First-principles data

PET-OMat-S (machine-learned potential) predicts that a neutral Be-on-Si antisite in Be2YNbSi2 [P-3m1] (24-atom cell, from the pure elements) has a formation energy of 1.04 eV. PBE0@PBE predicts that a 2D form of zirconium disulphide (ZrS2) has an electron affinity of 4.52 eV. SevenNet-l3i5 (machine-learned potential) gives Al2InN3 [Cmc2_1, no. 36] a volume of 12.2 Å³/atom. In the lab, GaP (zinc-blende, F-43m) shows a surface energy of 1.9 J/m² ((110) face). MS2 gives a hexagonal gallium monophosphide(11-20) slab (film thickness 3.9 Å) (remark: doubtful: it includes the strain energy of another functional's geometry) a surface energy of 0.66 J/m2. PBEsol predicts that a neutral Ga vacancy (site 1 of 3) in a sheet of GaSe (36-atom cell) (remark: doubtful) has a net spin moment of the cell of 0.500 μB and a largest spin moment on one atom of 0.084 μB. r2SCAN+rVV10 gives L10 PdPt [P4/mmm] a density of states within about 0.2 eV of the Fermi level of 1.798 states/eV per atom and a mean Fermi velocity of 3.347 10⁵ m/s. revPBE+D3(BJ) gives a 2D form of InSbTe3 [R3m, no. 160] (1-layer slab) a calculated band gap of 0.32 eV. PBE predicts that an Al2Ga2SbAs3(11-20) slab [R3m, no. 160] (film thickness 10.4 Å) has a mean distance to the nearest neighbour of 2.494 Å, a distance between the film's outermost nuclei of 9.349 Å and a shortest distance between two atoms of 2.440 Å.